Simulation summary

DFT-PBEsol gives monoclinic MgCoO₂ (Cm, no. 8) (remark: not the ground state) a magnetic moment of 0.75 μB per atom.
DFT (r2SCAN) predicts that trigonal LaScO₃ (P3m1, no. 156) (pressurized to 16 GPa) (remark: doubtful) has a hole mass (harmonic mean over directions) of 1.200 m_e.